- ZrNiPd2 (space group P63/mmc): r²SCAN volume 15.0 Å³/atom
- trigonal CsSc$_{3}$Zr$_{4}$N$_{8}$ (space group P3m1, trigonal): r2SCAN+rVV10 volume 13.0 Å³/atom
- cubic Mn$_{2}$WSi (space group Fm$\bar{3}$m, cubic): r²SCAN volume 11.9 Å³/atom
- Np2Te3 (space group R-3m): HSE06 computed band gap 1.43 eV
- (10$\bar{1}$7) rhombohedral Sr$_{3}$MgCdSb$_{2}$Te$_{2}$ surface (space group R3m, rhombohedral): r2SCAN+rVV10 surface energy 0.47 J/m2
- Sr2YNbO6 (space group P21/c), interstitial Ar: the study of a defect (r2SCAN, against HSE06's band edges) defect's formation energy in mid-gap, under the growth that favours it 5.24 eV, interstitial's formation energy in mid-gap, from its element 5.24 eV
- rhombohedral Rb$_{2}$Ni$_{9}$In$_{8}$Ga$_{3}$ (space group R$\bar{3}$m, rhombohedral): r2SCAN+rVV10 shear modulus 32 GPa, Young's modulus 76 GPa
- triclinic Cs$_{2}$Ba$_{4}$CuZn$_{4}$Ge$_{4}$Si$_{25}$ (space group P1, triclinic): r²SCAN mean energy of a set of vacancies 2.02 eV
- rhombohedral CsDySe$_{2}$ (space group R$\bar{3}$m, rhombohedral): mBJ (remark: 4f levels left out) computed excess of the least direct gap over the band gap in mBJ 0.64 eV
- hexagonal La$_{5}$Sn$_{3}$Se (space group P6$_{3}$/mcm, hexagonal): LDA bulk modulus 60 GPa
- orthorhombic silver chromate (space group Pnma, orthorhombic): HSE06 computed least direct gap 2.55 eV
- tetragonal KAgIn$_{2}$S$_{4}$ (space group I$\bar{4}$2m, tetragonal): PBEsol shear modulus 9 GPa, Young's modulus 24 GPa